Calculated properties

Within r²SCAN, Si on In's site next to a vacancy of In in CuAu-I ordered InGaAs2 in P-4m2 (In and Ga in alternate (001) planes (the real alloy is mostly random), charge -1, Cs symmetry, local vibrational mode: the 2nd highest of 3) (remark: a nearby empty level may soften the modes too much) is found to have a wave number within the harmonic approximation of 339 cm⁻¹, a harmonic frequency calculated in the 64-atom host supercell with one k-point of 342 cm⁻¹ and a harmonic LVM frequency ω with ³⁰Si instead of ²⁸Si as the defect Si atom of 330 cm⁻¹. P_Ga in 3C-gallium phosphide (charge 0, C3v symmetry, local vibrational mode: the 3rd highest of 3, mostly of atoms other than the defect's P, in a phonon gap) was studied in HSE06 at r²SCAN's lattice (remark: its lab check passed, but had no case like this), where its harmonic frequency calculated in the 64-atom host supercell with one k-point equals 310 cm⁻¹. Vac_O–N_O in rutile germanium dioxide (charge +4, C1 but nearly Cs symmetry, local vibrational mode: the 2nd highest of 2, mainly a stretch of Ge-N) was studied in HSE06 at r²SCAN's lattice (remark: its lab check passed, but had no case like this), where its wave number within the harmonic approximation equals 973 cm⁻¹. The band of the skeletal bend at N bonded to two C and two Ru (mixed with the antisymmetric Ru-N stretch of N bonded to two C and two Ru; the 2nd highest in wavenumber of 3 such; one mode per cell) at the reacting site after the step Ti(NMe2)4 → Ti(NMe2)3* + NMe2* on Ru(0001) covered by a quarter monolayer of hcp-hollow O in a (2×2) structure (1.0 nm² cell) was studied in r²SCAN+rVV10 (remark: such values missed their lab check in r2SCAN+rVV10; the product may have lower forms), where its wave number (harmonic) equals 447 cm⁻¹.